| compound | system | functional | result |
|---|---|---|---|
| gas-phase addition of CH3OH to MoO2I2 to form Mo(OHCH2O)(OH)I2 | - | ωB97X-D3(BJ) | Hirshfeld charge q_Mo in reactant 1 0.75 e; reacting H-C bond distance in reactant 2 1.10 angstrom; Mayer's bond order for the reacting hydrogen-carbon bond in the second-listed reactant 0.99 |
| gas-phase oxidative addition MoCp(CO)(NO) + H2 → MoH2Cp(CO)(NO) | - | ωB97X-V | Hirshfeld charge q_Mo in reactant 1 0.43 e |
| the gas-phase addition MoOF4 + SiH2Cl2 → Mo(SiH2ClO)ClF4 | - | ωB97X-D3(BJ) | Hirshfeld charge q_Mo in reactant 1 1.13 e; reacting Si-Cl bond distance in reactant 2 2.04 angstrom; Mayer's bond order for the reacting silicon-chlorine bond in the second-listed reactant 1.18; Hirshfeld charge of the silicon atom in the second reactant 0.35 e |
| gas-phase addition of H2 to MoO2Br2 to form Mo(OH)2Br2 | - | ωB97X-D3(BJ) | Hirshfeld charge q_Mo in reactant 1 0.83 e; length of the reacting H–H bond in the second reactant 0.76 angstrom; second-reactant H–H Mayer bond order for the bond that reacts 1.00 |
| Mo(CO)5 + SiH2Cl2 → MoH(SiHCl2)(CO)5 (gas phase, oxidative addition) | - | ωB97X-D3(BJ) | Hirshfeld charge q_Mo in reactant 1 0.27 e; reacting Si-H bond distance in reactant 2 1.47 angstrom; Mayer's bond order for the reacting silicon-hydrogen bond in the second-listed reactant 0.94; Hirshfeld charge of the silicon atom in the second reactant 0.35 e |
| gas-phase addition of CH3OH to MoOF4 to form Mo(CH3O)(OH)F4 | - | ωB97X-D3(BJ) | Hirshfeld charge q_Mo in reactant 1 1.13 e; reacting H-O bond distance in reactant 2 0.96 angstrom; Mayer's bond order for the reacting hydrogen-oxygen bond in the second-listed reactant 0.98 |
| gas-phase reaction MoOF4 + SiF(OSiH3)3 → Mo(OSi(OSiH3)3)F5 | second reactant: a molecular model of a fluoride; surface modeled: silica | ωB97X-D3(BJ) | Hirshfeld charge q_Mo in reactant 1 1.13 e; reacting Si-F bond distance in reactant 2 1.58 angstrom; Mayer's bond order for the reacting silicon-fluorine bond in the second-listed reactant 1.22; net atomic charge of the reacting Si in reactant 2 by Hirshfeld partitioning 0.63 e |
| gas-phase addition Mo((CH3)3CN)2(N(CH3)2)2 + H2O → Mo((CH3)3CNH)((CH3)3CN)(N(CH3)2)2(OH) | - | ωB97X-D3(BJ) | Hirshfeld charge q_Mo in reactant 1 0.76 e; reacting H-O bond distance in reactant 2 0.96 angstrom; Mayer's bond order for the reacting hydrogen-oxygen bond in the second-listed reactant 1.00 |
| MoCl4 + H2 → MoH2Cl4 (gas phase, oxidative addition) | - | ωB97X-D3(BJ) | Hirshfeld charge q_Mo in reactant 1 0.61 e; length of the reacting H–H bond in the second reactant 0.76 angstrom; second-reactant H–H Mayer bond order for the bond that reacts 1.00 |
| gas-phase addition of SiH2Cl2 to MoO2Br2 to form MoO(SiH2ClO)Br2Cl | - | ωB97X-D3(BJ) | Hirshfeld charge q_Mo in reactant 1 0.83 e; reacting Si-Cl bond distance in reactant 2 2.04 angstrom; Mayer's bond order for the reacting silicon-chlorine bond in the second-listed reactant 1.18; Hirshfeld charge of the silicon atom in the second reactant 0.35 e |
| oxygen atom transfer between MoCl4 and N2O to give MoOCl4 and N2 in the gas phase | - | ωB97X-D3(BJ) | Hirshfeld charge q_Mo in reactant 1 0.61 e; reacting N-O bond distance in reactant 2 1.18 angstrom; Mayer's bond order for the reacting nitrogen-oxygen bond in the second-listed reactant 1.74; net atomic charge of the reacting N in reactant 2 by Hirshfeld partitioning 0.22 e |
| gas-phase reaction Mo(CO)5 + SiF(OH)(OSiH3)2 → MoH(OSiF(OSiH3)2)(CO)5 | second reactant: a molecular model of a silanol beside a fluoride; surface modeled: silica | ωB97X-D3(BJ) | Hirshfeld charge q_Mo in reactant 1 0.27 e; reacting H-O bond distance in reactant 2 0.96 angstrom; Mayer's bond order for the reacting hydrogen-oxygen bond in the second-listed reactant 0.93 |